formula, space group, system, functional, remark, result
CdMg2S2O, Cm, -, HSE06 hybrid DFT, doubtful: it includes the strain energy of another functional's geometry, mixing energy relative to CdMg2O3 and CdMg2S3 in the P3m1 structure 68.75 meV per atom
rhombohedral Sc2PbTiO6, No. 146, +1.2% (0001) biaxial strain, r2SCAN meta-GGA, -, lattice constant a 5.502 angstrom; cell length c 14.43 angstrom; volumetric mass density 5.806 g/cm³; mean NN distance 2.049 angstrom; minimum first-shell distance around Ti 1.948 angstrom; longest center-to-vertex distance in the Ti coordination polyhedron 2.058 angstrom
Na4HCl2Br, P2/m, -, DFT (PBEsol), -, bulk elastic modulus 23 GPa
PdPtNi2GeSi, P4mm, -2.4% uniaxial strain along [110], r2SCAN meta-GGA, -, average volume per atom 12.9 Å3/atom
Ti3InN, Cmmm, -, DFT (PBEsol), -, θ_D from elastic constants 446.7 K
wurtz-stannite ZnAg2SiS4, -, -, SevenNet-l3i5 (machine-learned potential), -, average volume per atom 21.4 Å3/atom
ZnZr3, Pmmn, -, DFT (PBEsol), -, average DOS within approximately ±0.2 eV of the Fermi level 0.962 states/eV per atom
orthorhombic VAu, No. 65, -, r2SCAN+SOC, -, calculated band-gap energy 0.00 eV
monoclinic ordered Cu2Al0.5Ga0.5S3, No. 8, "(001) biaxial strain, ε_∥ = +2.4%, ε_⊥ = 0", PET-OMAD-S (machine-learned potential), without LO-TO splitting, ω_max(Γ) 404 1/cm
1T-hafnium diselenide, No. 164, +0.8% uniaxial strain parallel to [1-100], rev-vdW-DF2, without LO-TO splitting, ω_max(Γ) 222 1/cm
monoclinic ordered Rb0.5K0.5TlAu2Te2, No. 12, -, HSE06 hybrid DFT, doubtful: it includes the strain energy of another functional's geometry, formation enthalpy -0.50 eV atom⁻¹
Cu2ScAlSe4, I-42m, +1.5% biaxial strain in the (001) plane, r2SCAN meta-GGA, -, lowest zone-center optical phonon frequency (negative if imaginary) 57.39 1/cm; average ε_∞ 7.555; isotropically averaged refractive index n(λ → ∞) 2.749